First-principles data

Pb2TiO4 [P42/mbc] / r2SCAN+U / V/N 16.3 Å3/atom
Cu2TiO4 [C2/m] / r2SCAN meta-GGA / net magnetic moment μ 0.00 μB per atom
VRuIr6 [Pm-3m] / r2SCAN meta-GGA / formation enthalpy -0.27 eV per atom
Hg2Ni3O8 [C2/m], temperature: 600, bands: hse06, carriers: holes, doping: 19 / strained cells' stresses (r2SCAN+U+rVV10) / longitudinal modulus used as AMSET input 225 GPa
LuYNiRh [F-43m], (110) slab, spin polarization neglected / r2SCAN meta-GGA / surface formation energy 1.30 J/m^2
Ni5AlTe2 [I4/mmm] / r2SCAN+rVV10 / V/N 16.1 Å3/atom
BiAsO3 [P-1] / r2SCAN+D4 / calculated density 7.15 g/cm^3 / E_hull (compound itself excluded from the hull) 29 meV atom⁻¹
Sc20Zr7N26 [R-3m] / r2SCAN meta-GGA / formation enthalpy -2.12 eV per atom
chalcopyrite MnGeAs2 / r2SCAN+rVV10 / shear elastic modulus 25 GPa / modulus of elasticity 67 GPa
CaLa2Se4 [I-42d] / HSE06, on the structure from HSEsol, of the electrons alone, at long wavelengths / refractive index n (HSE06) 2.741 / optical birefringence from the HSE06 hybrid functional 0.014
CsBa5Ta4Nb2O18 [Pmmm] / r2SCAN meta-GGA / calculated density 8.11 g/cm^3 / E_hull (compound itself excluded from the hull) 43 meV atom⁻¹ / energy of cohesion 6.64 eV per atom / density of states at the Fermi energy 0.22 per eV per atom
WC-type HfS [P-6m2], (0001) surface / r2SCAN meta-GGA / surface formation energy 1.77 J/m^2